DFT results

| Formula | Symmetry | Theory | Average net Bader charge per Hf atom [e] | Average net Bader charge per Co atom [e] | Average net Bader charge per Rh atom [e] |
|---|---|---|---|---|---|
| Hf<sub>6</sub>Co<sub>5</sub>Rh | C2/m, no. 12 | r2SCAN | 1.43 | -1.40 | -1.57 |